PBEsol gives Mn7Ge (Fm-3m) (remark: doubtful) an energy of formation of -0.01 eV/atom.
r2SCAN+D3(BJ)-ATM+SOC predicts that orthorhombic Ba3GaAlSn2 intermetallic (Imm2) has an energy of formation of -0.70 eV/atom.
MACE-MPA-0 (machine-learned potential) predicts that monoclinic InB3N4 (Cm) has an energy of formation of -0.76 eV/atom.
r2SCAN gives rhombohedral Zn6MgSe5Te2 (R3m) an energy of formation of -0.80 eV/atom.
PBEsol predicts that Zr8Cu4Zn3Hg (Immm) has an energy of formation of -0.16 eV/atom.
PET-OMat-S (machine-learned potential) gives orthorhombic Hf2Co4MgZn intermetallic (Amm2) an energy of formation of -0.25 eV/atom.
LDA predicts that rhombohedral strontium indium cadmium chloride (SrIn2CdCl6) (R3) (remark: doubtful: it relaxed to a cell whose proportions differ from the given one's by over 8%) has an energy of formation of -1.58 eV/atom.
PBEsol predicts that YPd2Zn (Pmma) has an energy of formation of -0.66 eV/atom.
PBEsol gives orthorhombic strontium calcium titanium oxide (SrCaTiO4) (Cmcm) an energy of formation of -3.17 eV/atom.
LDA predicts that rhombohedral Al2PAs (R-3m) (remark: doubtful: it includes the strain energy of another functional's geometry) has an energy of formation of -0.24 eV/atom.
AM05 predicts that trigonal CaRbSbBr6 (P-31m) has an energy of formation of -1.50 eV/atom.
RPA@r2SCAN gives cubic BSe (F-43m) an energy of formation of 0.91 eV/atom.
rSCAN predicts that tetragonal cadmium tin phosphide (CdSnP2) (P-4m2) has an energy of formation of -0.15 eV/atom. When CdSnP2 (I-42d) is measured, the formation enthalpy is -89.8 kJ/mol.
r2SCAN+SOC gives orthorhombic SrAg2Sn2 intermetallic (Pmmn) an energy of formation of -0.36 eV/atom.
r2SCAN gives monoclinic sodium cadmium indium sulfide (NaCd2InS4) (Cm) an energy of formation of -0.90 eV/atom.
r2SCAN+rVV10 gives hexagonal SnHgSeTe (P63mc) an energy of formation of -0.14 eV/atom.